Crystal, Space group, System, Theory, Remark, Isotropic ¹⁹⁵Pt hyperfine coupling a [MHz]
diamond cubic Si, Fd-3m, "interstitial Pt, charge +1, spin 1/2, about C2h symmetry, nucleus: Pt with 6 Si at 2.38 to 2.43 Å, part of the defect, 2.38 Å from the atom with the most spin", hybrid DFT (HSE06), "transition-metal guests' couplings missed their lab check; probably depends on the cell's size; much of the isotropic part may be the PAW potential's error; the orbital term is left out, and may be large", -347
α-quartz SiO2, "P3_221, trigonal", "Pt_i, charge +1, spin 1/2, about C2 symmetry, nucleus: Pt with 2 O at 2.05 Å, part of the defect and with the most spin", r2SCAN on HSE06 geometries, "transition-metal guests' couplings missed their lab check; much of the isotropic part may be the PAW potential's error; the orbital term is left out, and may be large; in a test radical the isotropic part was over 25% off the all-electron value", 7694
wurtzite GaN, P63mc, "Pt on Ga's site, charge 0, spin 3/2, about C3v symmetry, nucleus: Pt with 4 N at 2.09 to 2.10 Å, part of the defect and with the most spin", DD-PBE0 on HSE06 geometries, "transition-metal guests' couplings missed their lab check; much of the isotropic part may be the PAW potential's error; the orbital term is left out, and may be large", -929
beta-Si3N4, "P6_3/m, hexagonal", "Pt_Si, charge -3, spin 1/2, about C1 symmetry, nucleus: Pt with 4 N at 2.00 to 2.28 Å and 1 Si at 2.30 Å, part of the defect and with the most spin", r2SCAN on HSE06 geometries, "transition-metal guests' couplings missed their lab check; much of the isotropic part may be the PAW potential's error; the orbital term is left out, and may be large; in a test radical the isotropic part was over 25% off the all-electron value", 2483